Computed values

With r2SCAN+rVV10 with HSE06 band edges, we obtain for a S-on-In antisite defect (S_{In}) in InGaS3 (Cmc2_1, No. 36) a zero-phonon line for electron capture in charge state 0 of 1.38 eV, a dFC (electron capture, initial charge state 0) of 0.68 eV, an average phonon energy for electron capture in charge state 0 of 25 meV, a HR factor S, lower limit (e⁻ capture, charge state 0) of 27.8, a classical electron capture barrier for charge state 0 of 0.18 eV and a luminescence peak if a centre of charge 0 captures an electron radiatively of 0.70 eV.
With DFT-r2SCAN, we obtain for a neutral Ni vacancy defect (Vac_{Ni}) in CoNi3Si8 (Pm-3m, No. 221) (Ni-rich growth conditions) a formation enthalpy of 2.84 eV.
With DFT-HSE06, we obtain for a P vacancy defect (Vac_{P}) in 3C-GaP (remark: further charges may be stable) a (−2/−3) thermodynamic transition level above the valence band edge of 2.17 eV and a (−2/−3) thermodynamic transition level below the conduction band edge of 0.09 eV.
Calculations on the La3Gd5O12(011) surface (I2_12_12_1, No. 24) (GdO2-terminated, with LaGdO2 beneath, from the bulk band edges) with DFT-r2SCAN yield an electron affinity (EA) of 0.60 eV.
Calculations on a neutral Se vacancy defect (Vac_{Se}) in stannite Cu2MnSnSe4 (I-42m, No. 121) (Se-rich growth conditions) with DFT-r2SCAN yield a formation energy without structural relaxation of 3.08 eV and a change in total magnetization of 0.0 μB.
Calculations on the Heusler Ru2FeSn(100) surface (terminated by 2 Ru, with FeSn beneath) with DFT-r2SCAN yield a vacuum work function of 4.25 eV.
With DFT-r2SCAN, we obtain for a randomly mixed alloy of CuGa0.5Sc0.5O2 (R-3m, No. 166) a ΔH_mix of 27.9 meV/atom, a regular solution parameter Ω of 0.447 eV per shared site, a D_calc of 5.38 g cm⁻³ and a unit-cell volume increase over the Vegard value of 0.1 %.
Calculations on a neutral Pd vacancy defect (Vac_{Pd}) in Mn2Pd7Au3 (Fmmm, No. 69) (at (0.25, 0.25, 0.25), Wyckoff 8f, μ_Pd at the Pd-rich limit) with DFT-r2SCAN yield a formation energy without structural relaxation of 1.29 eV and a change in total magnetization of 0.0 μB.